Q: What does r2SCAN+rVV10 give for monoclinic K$_{2}$SnBr$_{6}$?
A: The net magnetic moment μ is 0.00 μB per atom.

Task: estimate the r2SCAN meta-GGA result for Al1 O3 V1 (R-3, #148) (remark: the magnetic order is undecided).
Answer: net magnetic moment μ 0.00 μB per atom

Q: What does r2SCAN+rVV10 give for As1 Be1 Ca2 P1 (C2/m, #12)?
A: The net magnetic moment μ is 0.00 μB per atom.

Q: What does DFT (PBEsol) give for Mo2 Nb1 O6 (P4$_{2}$/mnm, #136)?
A: The net magnetic moment μ is 0.00 μB per atom.

Q: What does r2SCAN+D4 give for As2 S2 Se1 (R-3m, #166)?
A: The net magnetic moment μ is 0.00 μB per atom.

Q: What does HSE06 hybrid DFT give for S1 Se1 Zn2 (R3m, #160)?
A: The net magnetic moment μ is 0.00 μB per atom.

Q: What does r2SCAN meta-GGA give for ScTi2Al5 (I4/mmm)?
A: The net magnetic moment μ is 0.00 μB per atom.

Task: estimate the r2SCAN+rVV10 result for Te3 Zr2 (C2/m, #12).
Answer: net magnetic moment μ 0.00 μB per atom

Q: What does r2SCAN meta-GGA give for Ru1 Te4 Zr4 (I4/m, #87) (remark: the magnetic order is undecided)?
A: The net magnetic moment μ is 0.00 μB per atom.

Task: estimate the DFT (PBEsol) result for Ta14 Ti1 W1 (Cmmm, #65).
Answer: net magnetic moment μ 0.00 μB per atom

Task: estimate the r2SCAN+rVV10 result for Te3 Tl2 (Cc, #9).
Answer: net magnetic moment μ 0.00 μB per atom

Task: estimate the r2SCAN+rVV10 result for Ag1 Al15 As8 Bi8 (C2, #5).
Answer: net magnetic moment μ 0.00 μB per atom

Q: What does r2SCAN meta-GGA give for Co8 Fe4 Ga3 Si1 (Pm-3m, #221)?
A: The net magnetic moment μ is 1.32 μB per atom.

Task: estimate the r2SCAN meta-GGA result for Dy1 Li3 Pd8 Sn4 (Pm-3m, #221) (remark: 4f moments left out).
Answer: net magnetic moment μ 0.00 μB per atom

Task: estimate the r2SCAN meta-GGA result for Ga1 Ge2 Y2 (Immm, #71).
Answer: net magnetic moment μ 0.00 μB per atom

Q: What does r2SCAN meta-GGA give for Mg4Te3S (Pmm2)?
A: The net magnetic moment μ is 0.00 μB per atom.

Task: estimate the HSE06 hybrid DFT result for Hf2 N4 Zr1 (Cmcm, #63).
Answer: net magnetic moment μ 0.00 μB per atom

Q: What does r2SCAN+U give for Ho8Cr7TeO32 (I222) (remark: 4f moments left out)?
A: The net magnetic moment μ is 0.17 μB per atom.

Q: What does HSE06 hybrid DFT give for Ga1 K1 Sb4 (Pnma, #62)?
A: The net magnetic moment μ is 0.00 μB per atom.

Q: What does r2SCAN meta-GGA give for La5 O12 Sn2 (C2/m, #12)?
A: The net magnetic moment μ is 0.05 μB per atom.

Task: estimate the DFT (PBEsol) result for Al1 Ir1 Li2 (F-43m, #216).
Answer: net magnetic moment μ 0.00 μB per atom

Q: What does r2SCAN meta-GGA give for half-Heusler ZrIrSb?
A: The net magnetic moment μ is 0.00 μB per atom.

Task: estimate the r2SCAN+D4 result for YSbSe3 (Pnma).
Answer: net magnetic moment μ 0.00 μB per atom

Task: estimate the r2SCAN meta-GGA result for Hf1 N1 Zr1 (P3m1, #156).
Answer: net magnetic moment μ 0.00 μB per atom